Within DFT-r2SCAN, a (1 0 0)-oriented surface of Cu₂HgSiSe₂S₂ (C2) (terminated by a half layer of Cu over Se) is found to have a mean tensile surface stress (τ11 + τ22)/2 of 0.1 N/m.
A vacancy–Hf defect pair (VO–HfY) in C-type yttrium sesquioxide was studied in DFT-HSE06, where its (+3/+2) CTL above the VBM equals 2.89 eV, its (+3/+2) CTL below the CBM equals 2.77 eV, its (+2/+1) CTL above the VBM equals 3.79 eV, its (+2/+1) CTL below the CBM equals 1.87 eV, its (+1/0) CTL above the VBM equals 5.05 eV and its (+1/0) CTL below the CBM equals 0.60 eV.